DFT results

When ScVCu$_4$Zn$_2$ (space group P4/mmm) is calculated with r²SCAN, the V quadrupolar coupling constant C$_Q$ (absolute value) is 0.671 MHz, the highest-frequency V NQR line is 0.144 MHz, the Cu-site V$_{zz}$ is -0.78 ×10²¹ V/m², the asymmetry parameter of the electric field gradient at Cu is 0.71, the Cu quadrupolar coupling constant C$_Q$ (absolute value) is 4.17 MHz and the highest-frequency Cu NQR line is 2.25 MHz.

When Tl3AgU2Te6 (space group C2/m) is calculated with r²SCAN+rVV10, the spin polarization of the current is 100 %.

When CaCu$_2$O$_2$ (space group I4$_1$/amd) is calculated with r²SCAN, the bulk elastic modulus is 92 GPa.

When NiCoSnF$_6$ (space group P312) is calculated with r²SCAN+U, the largest sphere-integrated spin magnetic moment is 2.65 μB.